First-principles data

Q: What does rev-vdW-DF2 give for the Al(C2H5)Cl adsorbate on the Al/Ru-terminated RuAl(110) facet?
A: The shortest interfacial Al–Ru bond, adsorbate Al to surface Ru is 2.44 Å, the shortest Al(adsorbate)–Al(surface) bond length is 2.74 Å, the shortest interfacial Cl–Ru bond, adsorbate Cl to surface Ru is 2.58 Å, the internal Al-C bond length of the adsorbate is 2.00 Å, the maximum C-H bond length within the adsorbate is 1.13 Å and the C–C bond distance in the adsorbate is 1.52 Å.

Task: estimate the DFT (r2SCAN) result for an In atom (bonded to 6 O and 1 H; to 6 O without the defect; 2.32 Å from the defect) at interstitial H (charge -1; as H on metal; nearest metals Zn at 1.7 Å, Ga at 2.0 Å, In at 2.2 Å, In at 2.3 Å and Zn at 2.9 Å) in amorphous InGaZnO_x (In/Ga/Zn molar ratio 2/3/1) (remark: not checked against measurements; a learned potential made the glass; usually not the lowest form at this charge; without the cell's charged background, about 0.2 eV higher per unit of positive charge; with the core hole its sign may differ).
Answer: initial-state ΔBE(In 1s) vs. the In mean in the defect-free film -0.40 eV and initial-state contribution to the In 1s binding energy shift, referenced to the same atom with no defect present 0.13 eV